* Ti (space group P63/mmc), Si migration by the vacancy mechanism, on Ti's site, paired with a vacancy of Ti: r2SCAN meta-GGA transition-state silicon magnetic moment 0.0 μB, relaxation volume at the saddle point -10.6 Å³, d_min(Si-Ti) at the TS 2.55 angstrom
* Ti₂N (dititanium nitride) (space group P4₂/mnm, tetragonal), vacancy-mediated migration of Si, substituting for Ti, as a complex with a vacant Ti site: r2SCAN meta-GGA magnetic moment of Si in the lowest-energy state 0.0 μB, relaxation volume in the lowest-energy state -4.0 Å³, d_min(Si-N) in the lowest-energy configuration 1.84 angstrom